[rev-vdW-DF2] the reaction TiCpCl3* → TiCl3* + (Cp)* on Al-terminated γ-TiAl(110) precovered with 5.8 C2H5 per nm², 1.37 nm² cell (remark: this method missed its lab check on clean surfaces' barriers; the surface itself rearranges; the layer rearranges into a higher form than its reference, and a lower one may exist; may include a further rebuilding of the surface; only an estimate, as no saddle converged; it binds differently on the clean surface; the clean surface's value is doubtful): TS energy shift, covered minus clean surface, gas-referenced = 3.21 eV
[DFT-r2SCAN] F on O's site in amorphous In-Ga-Zn oxide (In:Ga:Zn = 5:1:6), at an O site originally bonded to Ga at 1.87 Å, Zn at 2.02 Å, Zn at 2.10 Å, Zn at 2.14 Å (remark: a learned potential made the glass; not checked against measurements; one site in one model; one of its charges may have a lower form; may include the glass's own relaxation; includes a lasting rearrangement of the glass; in a larger cell the conduction band may take its electrons): charge-state transition level (1+/1-) under the CBM = -0.93 eV
[HISS] rutile titanium(IV) oxide, Ir on the Ti site, total magnetic moment 0 μB for q = -1 and 1 μB for q = -2 (remark: depends on the cell's size): mass-weighted displacement ΔQ between charge states -1 and -2 = 1.42 amu^½ Å, largest atomic displacement between the -1 and -2 charge states = 0.12 Å
[DFT-PBEsol] bare Ru(0001) surface, band of the torsion of CH3 bonded to N (6 modes per cell) at the reacting site after the step Ti(NMe2)4 → Ti(NMe2)3* + NMe2*, cell area 1.0 nm² (remark: such values missed their lab check in r2SCAN+rVV10; the product may have lower forms): ω_harm (intensity-weighted mean) = 314 cm-1